With DFT (r2SCAN), we obtain for orthorhombic Mg10CaLi2 (Fmmm, no. 69) a states at the Fermi level per eV per atom of its element (Ca 3d) of 1.34.
With DFT (r2SCAN), we obtain for tetragonal Pt2Zr2Ca (I4/mmm, no. 139) a states at the Fermi level per eV per atom of its element (Ca 3d) of 0.37, a states at the Fermi level per eV per atom of its element (Zr 4d) of 0.52 and a states at the Fermi level per eV per atom of its element (Pt 5d) of 0.095.
With DFT (r2SCAN), we obtain for YFe3 (R-3m) a states at the Fermi level per eV per atom of its element (Y 4d) of 0.32 and a states at the Fermi level per eV per atom of its element (Fe 3d) of 0.49.
With DFT (r2SCAN), we obtain for tetragonal Nb4TaBa3O15 (P4/mbm, no. 127) a states at the Fermi level per eV per atom of its element (Ba 5d) of 0.009, a states at the Fermi level per eV per atom of its element (Ta 5d) of 0.14, a states at the Fermi level per eV per atom of its element (Nb 4d) of 0.38 and a states at the Fermi level per eV per atom of its element (O 2p) of 0.012.
With DFT (r2SCAN), we obtain for tetragonal Ni2UAs2 (P4/nmm, no. 129) a states at the Fermi level per eV per atom of its element (U 6d) of 0.25, a states at the Fermi level per eV per atom of its element (U 5f) of 1.20, a states at the Fermi level per eV per atom of its element (Ni 3d) of 0.37, a states at the Fermi level per eV per atom of its element (As 4s) of 0.019 and a states at the Fermi level per eV per atom of its element (As 4p) of 0.16.
With DFT (r2SCAN), we obtain for MgFeGe4 (I4/mcm) a states at the Fermi level per eV per atom of its element (Fe 3d) of 0.43, a states at the Fermi level per eV per atom of its element (Ge 4s) of 0.034 and a states at the Fermi level per eV per atom of its element (Ge 4p) of 0.13.
With r2SCAN+rVV10, we obtain for orthorhombic InMnSr2Se5 (Cmc21, no. 36) a states at the Fermi level per eV per atom of its element (Sr 4d) of 0.041, a states at the Fermi level per eV per atom of its element (Mn 3d) of 0.41, a states at the Fermi level per eV per atom of its element (In 5s) of 0.002, a states at the Fermi level per eV per atom of its element (In 5p) of 0.014 and a states at the Fermi level per eV per atom of its element (Se 4p) of 0.34.
With r2SCAN+rVV10, we obtain for monoclinic GaY5Te5 (C2/m, no. 12) a states at the Fermi level per eV per atom of its element (Y 4d) of 0.14, a states at the Fermi level per eV per atom of its element (Ga 4s) of 0.00, a states at the Fermi level per eV per atom of its element (Ga 4p) of 0.29, a states at the Fermi level per eV per atom of its element (Te 5s) of 0.001 and a states at the Fermi level per eV per atom of its element (Te 5p) of 0.036.
With DFT (r2SCAN), we obtain for trigonal SnPd6La2 (P-3m1, no. 164) a states at the Fermi level per eV per atom of its element (La 5d) of 0.64, a states at the Fermi level per eV per atom of its element (La 4f) of 0.092, a states at the Fermi level per eV per atom of its element (Pd 4d) of 0.37, a states at the Fermi level per eV per atom of its element (Sn 5s) of 0.041 and a states at the Fermi level per eV per atom of its element (Sn 5p) of 1.37.
Calculations on monoclinic Ga2RhMg8 (C2/m, no. 12) with DFT (r2SCAN) yield a states at the Fermi level per eV per atom of its element (Rh 4d) of 0.21, a states at the Fermi level per eV per atom of its element (Ga 4s) of 0.039 and a states at the Fermi level per eV per atom of its element (Ga 4p) of 0.66.
With DFT (r2SCAN), we obtain for monoclinic SnRuY4 (C2/c, no. 15) a states at the Fermi level per eV per atom of its element (Y 4d) of 0.82, a states at the Fermi level per eV per atom of its element (Ru 4d) of 0.23, a states at the Fermi level per eV per atom of its element (Sn 5s) of 0.024 and a states at the Fermi level per eV per atom of its element (Sn 5p) of 0.26.
Calculations on orthorhombic SnGa3Nb12 (Pmmm, no. 47) with DFT (r2SCAN) yield a states at the Fermi level per eV per atom of its element (Nb 4d) of 1.50, a states at the Fermi level per eV per atom of its element (Ga 4s) of 0.044, a states at the Fermi level per eV per atom of its element (Ga 4p) of 0.42, a states at the Fermi level per eV per atom of its element (Sn 5s) of 0.028 and a states at the Fermi level per eV per atom of its element (Sn 5p) of 0.41.
Calculations on orthorhombic Zr3GeP (Cmcm, no. 63) with DFT (r2SCAN) yield a states at the Fermi level per eV per atom of its element (Zr 4d) of 0.94, a states at the Fermi level per eV per atom of its element (Ge 4s) of 0.015, a states at the Fermi level per eV per atom of its element (Ge 4p) of 0.11 and a states at the Fermi level per eV per atom of its element (P 3p) of 0.072.
With DFT (r2SCAN), we obtain for WNi8Pt3 (Pm) a states at the Fermi level per eV per atom of its element (W 5d) of 0.78, a states at the Fermi level per eV per atom of its element (Ni 3d) of 0.94 and a states at the Fermi level per eV per atom of its element (Pt 5d) of 0.44.
Calculations on orthorhombic FeTi8Si2 (Immm, no. 71) with DFT (r2SCAN) yield a states at the Fermi level per eV per atom of its element (Ti 3d) of 0.92, a states at the Fermi level per eV per atom of its element (Fe 3d) of 0.51 and a states at the Fermi level per eV per atom of its element (Si 3p) of 0.13.
Calculations on monoclinic Pt4Pd3V2 (C2/m, no. 12) with DFT (r2SCAN) yield a states at the Fermi level per eV per atom of its element (V 3d) of 1.42, a states at the Fermi level per eV per atom of its element (Pd 4d) of 0.52 and a states at the Fermi level per eV per atom of its element (Pt 5d) of 0.58.
Calculations on orthorhombic CuY2Ge (Amm2, no. 38) with DFT (r2SCAN) yield a states at the Fermi level per eV per atom of its element (Y 4d) of 0.71, a states at the Fermi level per eV per atom of its element (Cu 3d) of 0.088, a states at the Fermi level per eV per atom of its element (Ge 4s) of 0.008 and a states at the Fermi level per eV per atom of its element (Ge 4p) of 0.12.
With DFT (r2SCAN), we obtain for orthorhombic BiPd2Sr (Pna21, no. 33) a states at the Fermi level per eV per atom of its element (Sr 4d) of 0.17, a states at the Fermi level per eV per atom of its element (Pd 4d) of 0.18, a states at the Fermi level per eV per atom of its element (Bi 6s) of 0.022 and a states at the Fermi level per eV per atom of its element (Bi 6p) of 0.38.
With DFT (r2SCAN), we obtain for Ta2NbW (P4/mmm) a states at the Fermi level per eV per atom of its element (Ta 5d) of 0.80, a states at the Fermi level per eV per atom of its element (Nb 4d) of 1.18 and a states at the Fermi level per eV per atom of its element (W 5d) of 0.79.
Calculations on monoclinic Hf4MgSe8 (C2/m, no. 12) with DFT (r2SCAN) yield a states at the Fermi level per eV per atom of its element (Hf 5d) of 0.81 and a states at the Fermi level per eV per atom of its element (Se 4p) of 0.094.
Calculations on monoclinic Pt8V2Nb (C2/m, no. 12) with DFT (r2SCAN) yield a states at the Fermi level per eV per atom of its element (Nb 4d) of 0.59, a states at the Fermi level per eV per atom of its element (V 3d) of 1.72 and a states at the Fermi level per eV per atom of its element (Pt 5d) of 0.47.
Calculations on cubic AlMoTiHf (F-43m, no. 216) with DFT (r2SCAN) yield a states at the Fermi level per eV per atom of its element (Hf 5d) of 0.75, a states at the Fermi level per eV per atom of its element (Ti 3d) of 1.09, a states at the Fermi level per eV per atom of its element (Mo 4d) of 0.34 and a states at the Fermi level per eV per atom of its element (Al 3p) of 0.17.
Calculations on cubic Mg5Sc3 (Im-3m, no. 229) with DFT (r2SCAN) yield a states at the Fermi level per eV per atom of its element (Sc 3d) of 1.21.
Calculations on orthorhombic VEu2SbO7 (Ima2, no. 46) with DFT (r2SCAN) yield a states at the Fermi level per eV per atom of its element (Eu 5d) of 0.063, a states at the Fermi level per eV per atom of its element (Eu 4f) of 3.86, a states at the Fermi level per eV per atom of its element (V 3d) of 1.23, a states at the Fermi level per eV per atom of its element (Sb 5s) of 0.008, a states at the Fermi level per eV per atom of its element (Sb 5p) of 0.019 and a states at the Fermi level per eV per atom of its element (O 2p) of 0.11.